Computed values

| formula | symmetry | case | functional | result | experimental value |
|---|---|---|---|---|---|
| MgO | P63/mmc | - | GGA-PBEsol | wavenumber of the lowest-lying optical phonon at the Brillouin zone centre (negative if imaginary) -35.51 cm-1; relative permittivity εr (electronic contribution, averaged over directions) 2.668; isotropically averaged refractive index n(λ → ∞) 1.633; signed birefringence (nε − nω) 0.043 | MgO (Fm-3m): electronic permittivity 3 (from n squared), refractive index 1.73 (at 589 nm) |
| rhombohedral ordered AlP₀.₂₅As₀.₇₅ | R3m, #160 | under biaxial strain of -3% in the (0001) plane | PBE0 | calculated lowest direct bandgap 3.572 eV | - |